| Formula | Symmetry | Method | C$_{33}$ [GPa] | C$_{44}$ [GPa] |
|---|---|---|---|---|
| Cs$_{2}$S | No. 194 | PBE+D3 | 22.18 | 11.53 |